orthorhombic Fe$_2$CoNi$_3$ (Cmmm, orthorhombic), (010) face, 20.9 Å film | r2SCAN+rVV10 | WF: 4.78 eV
tetragonal Ni$_2$CuIn (I$\bar{4}$m2, tetragonal), neutral Cu-site vacancy, 32-atom cell | r²SCAN | electronic density of states near the Fermi level (within about 0.4 eV): 0.780 states/eV per atom
MgScNb2N4 (P2/m) | r²SCAN | a-axis lattice constant: 5.326 Å | cell parameter along the b axis: 3.085 Å | lattice parameter c: 5.486 Å
ScNi (Pm-3m), (110) surface, 17.7 Å film | MACE-MPA-0 (machine-learned potential) | γ$_{surf}$: 1.14 J/m2
cubic TiW$_3$ (Fm$\bar{3}$m, cubic), (110) face, 4.4 Å film | r²SCAN | nearest-neighbor distance averaged over all atoms: 2.592 Å | separation of the film's two opposite outermost atomic planes: 2.411 Å | shortest interatomic contact: 2.561 Å
wurtzite GaAs, Sb dopant on an As site, 1 in 24 | GGA-PBEsol | energy of substitution: 0.58 eV
orthorhombic InGa$_4$PAs$_4$ (Imm2, orthorhombic), (010) face, 4.0 Å film | r²SCAN | electron affinity (EA): 3.68 eV
triclinic Ga$_5$Al$_2$As$_5$Sb$_2$ (P1, triclinic) | r²SCAN | a-axis lattice constant: 4.110 Å | cell parameter along the b axis: 9.179 Å | lattice parameter c: 10.05 Å
monoclinic CsAuSe$_3$ (C2/c, monoclinic), (110) face, 11.0 Å film | LDA | ionization potential: 5.04 eV
Zr3O (P6322), Se substituting for O, 1 in 6 | GGA-PBEsol | electronic density of states near the Fermi level (within about 0.4 eV): 0.714 states/eV per atom
Ir2CoZn, (100) film, about 9 Å thick | PBEsol+DMFT | max. long-lived d moment (PM state): 0.974 μB | maximum instantaneous local moment of a d shell: 1.647 μB | mass enhancement m*/m: 1.642
orthorhombic LiO (Pnma, orthorhombic), (001) face, 9.2 Å film | HISS | electron affinity (EA): 0.91 eV
monoclinic KHfO$_3$ (C2/c, monoclinic), (110) face, 7.7 Å film | LAK | electron affinity (EA): 0.95 eV
cubic Ti$_2$CoCu (Fm$\bar{3}$m, cubic) | r²SCAN | calculated energy band gap: 0.00 eV
monoclinic LaScNi$_2$Sn$_2$ (C2/m, monoclinic), neutral C interstitial, 24-atom cell | r²SCAN | max. displacement of host atoms: 0.265 Å
monoclinic MgHgS$_2$ (Cm, monoclinic), (010) face, 8.2 Å film | HSE06 | calculated minimum direct band gap: 2.755 eV